Simulation summary

r2SCAN+rVV10 predicts that bismuth selenochloride (BiSeCl) in Pnma, No. 62 has a formation energy of -0.82 eV/atom. r²SCAN gives Mg$_6$Rh$_5$ in Immm, No. 71 a formation energy of -0.41 eV/atom.